Calculated properties

(100) MoP2 surface [Cmc2_1, No. 36], 6.2 Å film by GGA-PBEsol → work function φ 4.55 eV
LaY4As5 [C2/m], (110) surface, 7.8 Å film by r²SCAN → ionization potential 4.12 eV
(010) MoCuO4-III surface, 4.8 Å film by optB88-vdW (remark: not the ground state) → magnetic moment per atom 0.01 μB/atom
(100) Pt2CoRh6 surface [C2/m, No. 12], 5.4 Å film by PBEsol+DMFT → largest persistent d-electron local moment in the paramagnet 1.356 μB, largest instantaneous d-electron local moment 1.857 μB, mass enhancement m*/m 1.644
Ga3Co2Sr [Cmcm, No. 63], Co-site Ni, 1 in 8 by r²SCAN → cell length a 10.13 angstrom, unit cell dimension b 7.625 angstrom, lattice parameter c 5.220 angstrom, ⟨dNN⟩ (dopant site, 8-fold coordination) 2.491 angstrom, ΔV_atom/V_atom 0.142 %
Pt2S3 [C2/m], Se substituting for S (site 3 of 3), 1 in 18 by r2SCAN+D3(BJ) → cell length a 6.199 angstrom, unit cell dimension b 3.579 angstrom, lattice parameter c 16.33 angstrom, ⟨dNN⟩ (dopant site, 3-fold coordination) 2.420 angstrom, ΔV_atom/V_atom 0.618 %
MgPd3O6 [Cmmm], Na substituting for Mg, 1 in 4 by GGA-PBEsol → ΔE_sub 3.23 eV
(001) Sn2Pd3Au2 surface [C2/m, No. 12], 19.6 Å film by r²SCAN → γ_surf 0.88 J m-2
LaFeO3 [R-3c], (11-20) surface, 5.4 Å film by PET-OMat-S (machine-learned potential) → γ_surf 0.78 J m-2
MgCd2Zn3O6 [P31m] by r²SCAN → hole eff. mass (directional harmonic avg.) 0.610 mₑ
(110) AlNi2Sc surface [Fm-3m, No. 225], 8.5 Å film by r2SCAN+rVV10 → average DOS within approximately ±0.2 eV of the Fermi level 0.610 states/eV per atom
AlGaCu4TiSc [P4/mmm, No. 123] by r²SCAN → average DOS within approximately ±0.4 eV of the Fermi level 0.295 states/eV per atom
NiCoCuS4 [Imma, No. 74], neutral Ni antisite on the S site (next to 1 Co, 1 Cu and 2 Ni), 28-atom cell, from the pure elements by r²SCAN → ΔEf 2.35 eV
ordered LaCd0.5Zn0.5AsO [P-4m2, No. 115], neutral interstitial O, 32-atom cell by GGA-PBEsol → calculated largest energy gap near the Fermi level 1.024 eV, calculated occupied-unoccupied gap 1.024 eV
Ag3Pd12Rh [P4/mmm, No. 123], neutral vacant Pd site (site 3 of 5), 32-atom cell by GGA-PBEsol → average DOS within approximately ±0.4 eV of the Fermi level 1.278 states/eV per atom, total spin magnetic moment of the cell 0.000 μB, largest on-site spin moment 0.000 μB
Zn3La4Si5 [P-6m2, No. 187], Zn-site Hg (site 2 of 2), 1 in 9 by GGA-PBEsol → ΔE_sub 0.22 eV
ordered Cd0.25Zn0.75Se0.5Te0.5 [P3m1, No. 156] by HISS → CBM effective mass 0.14 mₑ
Zr2Al4C5 [R-3m, No. 166], Al-site In (site 2 of 2), 25% In by r²SCAN → average DOS within approximately ±0.4 eV of the Fermi level 0.129 states/eV per atom
PdErAsP [P4/nmm, No. 129] by PBEsol+SOC → average DOS within approximately ±0.2 eV of the Fermi level 1.846 states/eV per atom, largest on-site spin moment 2.391 μB, max. abs. orbital moment on a single atom 3.232 μB
Zn3Au4Mn [P4/mmm, No. 123] by r²SCAN (remark: not the ground state) → cell length a 3.165 angstrom, lattice parameter c 12.68 angstrom, crystal density 13.58 g/cm3, mean NN distance 2.733 angstrom, average nearest-neighbor distance around Mn (CN = 8) 2.779 angstrom
NbTiLaO6 [C2, No. 5], O-site N (site 2 of 6), 1 in 24 by r2SCAN+D3(BJ)-ATM → total spin magnetic moment of the cell 1 μB, largest on-site spin moment 0.633 μB
O3-NiO2 by r2SCAN+D3(BJ) → mean atomic volume 9.8 Å³ per atom
Sn3ZrS7Se [P1, No. 1], S-site As (site 3 of 7), 1 in 14 by rVV10 (remark: doubtful: the moment doesn't fit the electron count, so bands are partly filled on this k-mesh) → calculated occupied-unoccupied gap 0.000 eV
ZnHf2N, (11-20)-oriented film, about 10 Å thick (on the ordered crystal's own axes) by HSE03 (remark: doubtful: this k-mesh is coarse for a metal) → work function φ 3.33 eV